First-principles data

Task: estimate the BEEF-vdW on rev-vdW-DF2 geometries result for an ordered monolayer of the sulfonic acid C4H10O3S (R-SO3H → RSO3* + H*, R = butyl, H* on a surface anion) on adsorbate-free monoclinic HfO2(-111) surface (remark: this kind of calculation missed its lab check).
Answer: molecular surface concentration (2.29 or 4.58, whichever has the lower energy per molecule) 2.29 molecules/nm²